First-principles data

LDA gives a selenium-for-tellurium substitution (SeTe) in In$_{3}$SbTe$_{2}$ (space group P$\bar{3}$m1) (substitution level 1/8) (remark: doubtful: it includes the strain energy of another functional's geometry) a substitution energy of -0.16 eV.
PBEsol predicts that Pt substituting for Sb in Sb2Se2Te (space group R-3m) (1 in 26) (remark: doubtful: it includes the strain energy of another functional's geometry) has a substitution energy of 0.49 eV.